We ran r2SCAN+rVV10 on triclinic H4NNiSe4W in P1, triclinic and found that its Ni-projected spin moment magnitude from a calculation with spin-orbit coupling is 0.72 μ_B.
We ran DFT (r2SCAN) on rhombohedral CsO8P2Pt in R-3, rhombohedral and found that its Pt-projected spin moment magnitude from a calculation with spin-orbit coupling is 0.15 μ_B and its total spin magnetization with SOC is 0.64 μB per formula unit.
When USnTe in P4/nmm is calculated with r2SCAN+rVV10, the U-projected spin moment magnitude from a calculation with spin-orbit coupling is 2.30 μ_B.
We ran r2SCAN+rVV10 on monoclinic Br6K3Pa in P2_1/c, monoclinic and found that its Pa-projected spin moment magnitude from a calculation with spin-orbit coupling is 1.68 μ_B and its total spin magnetization with SOC is 1.92 μB per formula unit.
When RaMn2Sb2 in I4/mmm is calculated with r2SCAN+rVV10, the Mn-projected spin moment magnitude from a calculation with spin-orbit coupling is 4.15 μ_B.
When triclinic Cu2O24P6TeV3 in P1, triclinic is calculated with r2SCAN+U, the Cu-projected spin moment magnitude from a calculation with spin-orbit coupling is 0.60 μ_B and the total spin magnetization with SOC is 3.00 μB per formula unit.
We ran DFT (r2SCAN) on rhombohedral Pt4Yb3 in R-3, rhombohedral and found that its Yb-projected spin moment magnitude from a calculation with spin-orbit coupling is 0.36 μ_B.
We ran DFT (r2SCAN) on tetragonal CuNi4Pt15 in P4/mmm, tetragonal and found that its Ni-projected spin moment magnitude from a calculation with spin-orbit coupling is 1.03 μ_B.
We ran DFT (r2SCAN) on tetragonal SnTiZr in I4/mmm, tetragonal and found that its Ti-projected spin moment magnitude from a calculation with spin-orbit coupling is 0.85 μ_B.
When tetragonal FeGa3Ir4 in P4/mmm, tetragonal is calculated with DFT (r2SCAN), the Fe-projected spin moment magnitude from a calculation with spin-orbit coupling is 3.36 μ_B, the Ir-projected spin moment magnitude from a calculation with spin-orbit coupling is 0.25 μ_B and the total spin magnetization with SOC is 4.35 μB per formula unit.
When Fr2AmTe3O12 in R-3m is calculated with DFT (r2SCAN), the Am-projected spin moment magnitude from a calculation with spin-orbit coupling is 4.40 μ_B.
When cubic Mn2SnV in Fm-3m, cubic is calculated with DFT (r2SCAN), the Mn-projected spin moment magnitude from a calculation with spin-orbit coupling is 3.71 μ_B, the V-projected spin moment magnitude from a calculation with spin-orbit coupling is 2.18 μ_B and the total spin magnetization with SOC is 4.99 μB per formula unit.